Simulation summary

Task: estimate the r2SCAN result for spinel In₂CdSe₄.
Answer: B0 60 GPa

Q: What does r²SCAN+rVV10 give for Li₂C₂O₄ in P2₁/c?
A: The B0 is 51 GPa.

Q: What does r²SCAN+rVV10 give for In31TcTe16S32 in P1?
A: The B0 is 20 GPa.

Q: What does r2SCAN give for Zn₄MoHf in F-43m?
A: The B0 is 153 GPa.